First-principles data

harmonic transition-state theory on RPBE//rev-vdW-DF2 predicts that the dissociation of adsorbed (CH3)2NNH2 into adsorbed CH3N(CH2)NH2 and H on Ru(0001) at an EtCp precoverage of 1.9 nm⁻² (slab area 1.59 × 10⁻¹⁴ cm² per cell) (remark: may be too fast, as any rise to the separated fragments isn't counted; the reactant is unbound in this method, so this means little) has a log₁₀ of the forward rate constant kf (s⁻¹) at 200 °C of 2.5, a log₁₀ of the forward rate constant kf (s⁻¹) at 300 °C of 4.2 and a log₁₀ of the forward rate constant kf (s⁻¹) at 400 °C of 5.4. harmonic transition-state theory on r2SCAN+rVV10//rev-vdW-DF2 gives the reaction Si2H6* → 2 SiH3* on Mo(110) precovered with 10.7 O per nm² (1.12 nm² cell) (remark: the same calculation in rev-vdW-DF2 missed its lab check on clean surfaces' barriers; the layer rearranges into a higher form than its reference, and a lower one may exist; an adsorbate has partly split; an adsorbed state may be short-lived; it may split as it lands; the layer has a lower arrangement that the search missed) a log₁₀ of the forward rate constant kf (s⁻¹) at 200 °C of 6.2, a log₁₀ of the forward rate constant kf (s⁻¹) at 300 °C of 7.4 and a log₁₀ of the forward rate constant kf (s⁻¹) at 400 °C of 8.2.